formula, space group, functional, remark, minimum optical phonon frequency ω_min at the Γ point (imaginary modes negative) [cm-1]
Fe2PtPd, P4/mmm, PET-OMat-S (machine-learned potential), -, 85.89
CrNi3, P-6m2, SevenNet-l3i5 (machine-learned potential), -, 93.07
PbCdTe2, R3m, MACE-MPA-0+D3(BJ) (machine-learned potential), doubtful: it relaxed to a cell whose proportions differ from the given one's by over 8%, 24.01
TiTaRu2, P4/mmm, PET-MAD-S 1.6 (machine-learned potential), -, 126.2
SnGeSb2Te5, Cm, PET-OMAD-S (machine-learned potential), -, -65.94
Co2PtAl, I4/mmm, EAM (force field), -, 138.5
ordered InP0.6Sb0.4, Imm2, DFT-PBEsol, -, 32.74
TiNiSi2, Pmmn, DFT-PBEsol, -, 137.0